Q: What does r2SCAN meta-GGA give for Zn2Al (C2/m, #12) (on the lattice of Au2Al)?
A: The electronic density of states near the Fermi level (within about 0.2 eV) is 0.332 states/eV per atom.

Q: What does AK13 give for Li2AcBSe4 (I-42m, #121)?
A: The CBM effective mass is 0.50 m_e.

Task: estimate the DFT (PBEsol) result for Cs2PuBr5Cl (Cm, #8) (remark: doubtful: the gap is so narrow that the bands may be inverted).
Answer: harmonic average of the effective mass of holes over crystal directions 3.631 m_e

Task: estimate the B3PW91 result for AgVO3 (silver metavanadate) (Cm, #8).
Answer: computed bandgap 3.52 eV

Q: What does r2SCAN meta-GGA give for Ba4O3 (P-43m, #215)?
A: The computed Eg (direct) is 0.527 eV.

Task: estimate the DFT-LDA result for RbHS (rubidium hydrosulfide) (P21/m, #11).
Answer: computed Eg (direct) 2.966 eV

Task: estimate the HSE06 hybrid DFT result for AuNi2In (I-4m2, #119).
Answer: heat of formation -0.05 eV per atom

Task: estimate the r2SCAN+SOC result for Ir3Zn (Cmmm, #65).
Answer: electronic density of states near the Fermi level (within about 0.2 eV) 0.834 states/eV per atom and mean magnitude of the group velocity on the Fermi surface 4.050 10⁵ m/s